First-principles data

When NiPt (Pm-3m) is calculated with DFT-PBE, the average volume per atom is 13.3 Å³/atom.